[r²SCAN+D3(BJ)-ATM] Cs2MgBr4 (space group I4/mmm, no. 139): hole effective mass (harmonic mean over directions) = 1.210 m0
[MACE-MPA-0 (machine-learned potential)] LiAgMgSiSe3Te (space group P1): bulk modulus = 35 GPa
[Stillinger-Weber (force field)] Zn6SeTe5 (space group P-4m2, no. 115): stiffness matrix element C44 = 26.72 GPa, Poisson's ratio from the Hill-averaged bulk and shear moduli = 0.324, longitudinal sound velocity vl (polycrystalline) = 3.967 km/s, shear sound speed (polycrystalline) = 2.022 km/s, Debye temperature from elastic constants = 223.8 K
[r2SCAN] Ti6Al2C (space group P-62m, no. 189): phonon-induced electrical resistivity parallel to the basal plane at 300 K = 171.4 μΩ cm, phonon contribution to the c-axis resistivity at 300 K = 18.56 μΩ cm, electron-phonon interaction constant lambda = 0.334, electron mean free path at 300 K = 3.401 nm
[rigid-ion Morse (force field)] Ca2ZnO3 (space group Pnma, no. 62) (remark: without LO-TO splitting): highest Γ-point phonon frequency = 662 cm^-1
[WC] BaSrC2O6 (space group Pm, no. 6) (remark: doubtful): conduction-band effective mass = 1.24 m0
[r2SCAN] MnRh2Ga (space group Fm-3m, no. 225), +0.75% axial strain in the [001] direction: cell volume per atom = 13.7 Å³ per atom
[PBEsol] CaNb2O6 (space group C2/m, no. 12), in the SrNb2O6 lattice: calculated E_gap = 3.65 eV